First-principles data

- chalcopyrite CdGeAs$_{2}$ (I$\bar{4}$2d), point defect Pb$_{\mathrm{Ge}}$, 1 in every 8 substituted: HSEsol theoretical electronic gap between occupied and empty levels 0.177 eV
- wadsleyite (Mg$_{2}$SiO$_{4}$), point defect Ag$_{\mathrm{Si}}$, 1 in every 8 substituted: HSE06 hybrid DFT substitution energy 12.78 eV